Q: What does r²SCAN with spin-orbit coupling give for NaCa3OsO6 (sodium calcium osmium oxide) [R-3c]?
A: The weak ferromagnetic moment per magnetic atom is 0.000 Bohr magnetons and the canting angle is 0.00 °.